Computed values

| compound | symmetry | case | functional | remark | log10 of the vacancy-to-host-atom ratio at which half of the hydrogen is trapped at 100 °C | log10 of the vacancy-to-host-atom ratio at which half of the hydrogen is trapped at 400 °C | log10 of the vacancy-to-host-atom ratio at which half of the hydrogen is trapped at 800 °C |
|---|---|---|---|---|---|---|---|
| Ta | P42/mnm | H trapped at a vacancy, the lowest of the inequivalent Ta sites | r²SCAN | not checked against measurements | -4.5 | -2.7 | -1.9 |
| NbSi2 (niobium disilicide) | P6222 | H bound to the Nb vacancy | RPBE on rescaled r2SCAN geometries | not checked against measurements | -7.4 | -4.5 | -3.2 |
| TiTaN2 | I41/amd | H bound to the Ta vacancy | PBEsol on rescaled r2SCAN geometries | not checked against measurements; the real crystal is probably full of vacancies, unlike this ideal one; the lone vacancy reconstructs, with one Ti atom moved from its own site to a site of Ta | -22.8 | -12.9 | -8.3 |